Calculated properties

| formula | symmetry | system | method | remark | highest-frequency Γ mode without LO–TO splitting [cm-1] |
|---|---|---|---|---|---|
| Mg3O4Zn | Pm | - | r2SCAN | without LO-TO splitting | 567 |
| B2Ir3Sr | P6/mmm | in the unit cell of BaIr3B2 | HSE06 | without LO-TO splitting | 629 |
| AgLaMgP2 | P3m1 | in the unit cell of MgLaAuP2 | LDA | without LO-TO splitting | 326 |
| Ge3N2 | R-3m | - | PBEsol | without LO-TO splitting | 515 |